Task: estimate the DFT (PBEsol) result for the band of the rock of CH3 bonded to Ga (mixed with the Ga-O stretch of OH bonded to Ga; the lower in wavenumber of 2 such; 2 modes per cell) at the reacting site before the step O-GaMe2* + H2O → O-GaMe(OH)* + CH4 (earlier: GaMe3 binds at O-H and loses Me as CH4) on amorphous InGaZnO4 surface with 6.9 OH groups per nm² (A_cell = 1.2 nm²) (remark: not checked against measurements; one small patch, and a learned potential made the glass; noisy force constants).
Answer: surface-normal component of the infrared intensity per cell 0.3 km/mol

Task: estimate the DFT (PBEsol) result for the band of the antisymmetric C-H stretch of CH2 bonded to C and Zn (mixed with the antisymmetric C-H stretch of CH3 bonded to C; one mode per cell) at the reacting site before the step ZnEt* → Zn* + Et* (earlier: ZnEt2 dissociates at its bond to Et) on bare (111)-oriented Ir (A_cell = 1.0 nm²) (remark: not checked against measurements).
Answer: surface-normal component of the infrared intensity per cell 0.0 km/mol

Task: estimate the DFT (PBEsol) result for the band of the bend of OH bonded to Si (the lower in wavenumber of 2 such; one mode per cell) at the reacting site before the step O-Ru(C5H5)* + H2O → O-Ru(OH)* + CpH (earlier: RuCp2 binds at O-H and loses Cp as CpH) on low-cristobalite SiO2(101) (single-silanol coverage: 4.9 nm⁻²) (A_cell = 1.6 nm²) (remark: not checked against measurements; rough, from few k-points).
Answer: IR intensity per cell summed over both in-plane directions 230 km/mol

Q: What does DFT (PBEsol) give for the band of the O-H stretch of weakly hydrogen-bonded OH bonded to Al and Mo (one mode per cell) at the reacting site after the step O-H* + MoO2Cl2 → O-MoO2Cl* + HCl on AlN(10-10) with OH and H coadsorbed one per site on all first-layer Al and N atoms respectively (A_cell = 0.9 nm²) (remark: not checked against measurements; the product may have lower forms; rough, from few k-points)?
A: The IR intensity per cell summed over both in-plane directions is 230 km/mol.

Q: What does DFT (PBEsol) give for the band of the bend of OH bonded to three La (mixed with the bend of OH bonded to Hf and two La; the 3rd highest in wavenumber of 4 such; 6 modes per cell) at the reacting site before the step O-H* + O-HfCl3* → (O)2HfCl2* + HCl (earlier: HfCl4 binds at O-H and loses Cl as HCl) on hydroxylated h-La2O3(0001) slab carrying 10.0 OH groups per nm² (A_cell = 1.2 nm²) (remark: not checked against measurements; one of several forms of this termination; rough, from few k-points)?
A: The IR intensity per cell summed over both in-plane directions is 830 km/mol.

Task: estimate the r2SCAN+rVV10 result for the band of the S-H stretch of hydrogen-bonded SH2 bonded to Zn (the higher in wavenumber of 2 such; one mode per cell) at the reacting site after the step S-H* + MoO2Cl2 → S-MoO2Cl* + HCl on zinc-blende ZnS(110), with one H2S for each top Zn, a third of them split into SH and H (1.2 nm² cell) (remark: not checked against measurements; the product may have lower forms).
Answer: surface-normal component of the infrared intensity per cell 10 km/mol

Q: What does rev-vdW-DF2 give for the band of the rock of CH3 bonded to Si (the highest in wavenumber of 3 such; 3 modes per cell) at the reacting site after the step S-H* + SiMe3(NMe2) → S-SiMe3* + HNMe2 on (SH + H)/Ge(100)-(2×1) with one pair on every dimer and all pairs oriented alike along the row (A_cell = 1.3 nm²) (remark: not checked against measurements; the product may have lower forms)?
A: The surface-normal component of the infrared intensity per cell is 82 km/mol.

Q: What does r2SCAN+rVV10 give for the band of the antisymmetric Ag-N stretch of N bonded to two Ag and two C (mixed with the torsion of CH3 bonded to N; skeletal bend at N bonded to two Ag and two C; one mode per cell) at the reacting site after the step SiMe3(NMe2) → SiMe3* + NMe2* on bare (111)-oriented Ag (A_cell = 1.2 nm²) (remark: not checked against measurements; the product may have lower forms)?
A: The surface-normal component of the infrared intensity per cell is 0.0 km/mol.

Task: estimate the r2SCAN+rVV10 result for the band of the Si-O stretch of O bonded to Si and three Ti (mixed with the symmetric Ti-O stretch of O bonded to Si and three Ti; one mode per cell) at the reacting site after the step O-H* + SiMe3(NMe2) → O-SiMe3* + HNMe2 on TiN(111), with a full layer of O in the places of the next N, and H on one O in three (0.9 nm² cell) (remark: not checked against measurements; an idealized termination; the product may have lower forms).
Answer: surface-normal component of the infrared intensity per cell 100 km/mol

Task: estimate the rev-vdW-DF2 result for the band of the symmetric C-H stretch of CH3 bonded to Si (one mode per cell) at the reacting site after the step SiH3CH3(g) → SiH3* + CH3* (at the two atoms of one dimer (bare Si and bare Ge)) on Si(001)-2×1 with adsorbed H on all spectator sites (A_cell = 2.4 nm²) (remark: not checked against measurements; the product may have lower forms).
Answer: surface-normal component of the infrared intensity per cell 2.0 km/mol

Task: estimate the r2SCAN+rVV10 result for the band of the C-C stretch of CH bonded to two C and Rh (mixed with the bend of CH bonded to two C and Rh; skeletal bend at CH bonded to two C and Rh; the 3rd highest in wavenumber of 3 such; one mode per cell) at the reacting site after the step RuCp2 → Ru(C5H5)* + C5H5* on bare Rh(111) (1.0 nm² cell) (remark: not checked against measurements; the product may have lower forms).
Answer: surface-normal component of the infrared intensity per cell 0.1 km/mol

Task: estimate the DFT (PBEsol) result for the band of the symmetric Al-O stretch of OH bonded to two Al and Hf (mixed with the symmetric Hf-O stretch of OH bonded to Hf; one mode per cell) at the reacting site before the step O-H* + O-Hf(OH)3* → (O)2Hf(OH)2* + H2O (earlier: HfCl4 binds at O-H and loses Cl as HCl, then H2O replaces the grafted group's Cl with OH, releasing HCl (three times)) on α-Al2O3(0001) (hydroxylated, bridging OH: 15.3 nm⁻²) (A_cell = 1.4 nm²) (remark: not checked against measurements; less sure, as it couples to atoms that were held; rough, from few k-points).
Answer: IR intensity per cell summed over both in-plane directions 92 km/mol